Calculated properties

compound  symmetry  system  functional  remark  result  measured
AgZnPd4Ca4  C2/m  -  LDA  doubtful: it includes the strain energy of another functional's geometry  energy of formation -0.64 eV/atom  -
NbHf2Sb  P4/mmm  -  PBEsol  without LO-TO splitting  top optical phonon 205 cm-1  -
SnSi7  Pmm2  -  HSE06  -  theoretical band gap 0.84 eV  -
TaCs3O2S2  Imm2  under an applied pressure of 1.5 GPa  TASK  -  theoretical band gap 4.95 eV  -
Zn3BeS4  P-4m2  -  DD-RSH-CAM  -  theoretical smallest direct gap 4.550 eV  -
calcium metatantalate  C2/m  -  PET-MAD-S 1.6 (machine-learned potential)  -  elastic Debye temperature 386.9 K  -
Rb2HgF5  P4/mmm  -  PET-MAD-S 1.6 (machine-learned potential)  -  energy of formation -2.17 eV/atom  -
hexagonal digallium trisulfide  P61  under biaxial strain of +1% in the (0001) plane  r2SCAN  -  lowest optical phonon at the zone centre (negative if imaginary) 45.17 cm⁻¹; mean electronic relative permittivity 5.397; long-wavelength refractive index (mean over directions) 2.323; birefringence (extraordinary less ordinary index) 0.026  unstrained Ga2S3 (β, monoclinic, Cc): size of the birefringence 0.0239 (single crystal); unstrained Ga2S3 (γ, F-43m): electronic permittivity 5.8 (298 K, infrared reflectivity)
PbHf2  Cmcm  -  MACE-MPA-0 (machine-learned potential)  -  volume 22.6 Å³/atom  -
GaPdLa2  Amm2  -  r2SCAN  -  volume 26.8 Å³/atom  -
PbTe2  I4/mcm  shear strain of +4.5% between the [110] and [001] directions  r2SCAN  without LO-TO splitting  top optical phonon 180 cm-1  -
CdPb4S3Se2  I4mm  -  HSEsol  -  theoretical smallest direct gap 0.856 eV  -
GaTa2B  R3m  -  r2SCAN  -  energy of formation -0.51 eV/atom  -
ScK2SbS4  P2/m  -  PBEsol  -  bulk modulus 48 GPa  -
PbSi2CGe2  Cm  -  GAM  -  density of states within about 0.4 eV of the Fermi level 0.061 states/eV per atom  -
Pd3TeS3Se2  Cm  -  HSE06+D3(BJ)  -  energy of formation -0.34 eV/atom  -
Al5P2Sb2As  P1  -  PBEsol  -  energy of formation -0.34 eV/atom  -
Ga6RhLa  P4/mmm  -  r2SCAN+SOC  -  volume 18.7 Å³/atom  -
Al3Ga4P3Sb4  R3m  shear strain of +4.5% between the [0001] and [1-100] directions  PBEsol  -  lowest optical phonon at the zone centre (negative if imaginary) 28.89 cm⁻¹  -
AlNb2B6  P6/mmm  -  HSE06  -  density of states within about 0.2 eV of the Fermi level 0.208 states/eV per atom  -
PdCaO3  P63mc  -  PBEsol  doubtful: the cell is unstable against strain in DFT  elastic constant C11 86.79 GPa; elastic constant C12 21.73 GPa; elastic constant C13 18.38 GPa; elastic constant C33 250.7 GPa; elastic constant C44 -41.92 GPa  -
Cd7S2Se3Te2  R3m  -  HSE06  -  energy of formation -0.70 eV/atom  -
cesium bisulfide  P21/m  under biaxial strain of +0.5% in the (010) plane  PET-OMAD-S (machine-learned potential)  -  volume 29.6 Å³/atom  -
B3PAsSb  Cm  -  PBEsol  -  bulk modulus 135 GPa  -
Ni2FeTe4  C2/m  under biaxial strain of +3% in the (001) plane  r2SCAN  -  density of states within about 0.2 eV of the Fermi level 0.706 states/eV per atom; energy relative to the unstrained cell 16.72 meV/atom; mean in-plane stress, positive in tension 4.226 GPa  -
hafnium zirconate  P-4m2  shear strain of +1.5% between the [001] and [110] directions  HSE06  -  theoretical smallest direct gap 6.059 eV  -
Zn2Be2MgSe5  R3m  -  PET-OMAD-S (machine-learned potential)  without LO-TO splitting  top optical phonon 540 cm-1  -
ZnIr3W2  P4/mmm  -  optB86b-vdW  -  theoretical band gap 0.00 eV  -
CdZnSeTe  R3m  on the lattice of HgZnSeTe  PBE0  -  theoretical band gap 1.48 eV  -
Ba2TiNbO6  Fm-3m  -  MACE-MPA-0 (machine-learned potential)  without LO-TO splitting  top optical phonon 608 cm-1  -
Sr5Te4Se  C2/m  -  r2SCAN  doubtful  mean electron mass 0.37 m_e  -
SnInNi6  P-6m2  -  LDA  -  volume 12.1 Å³/atom  -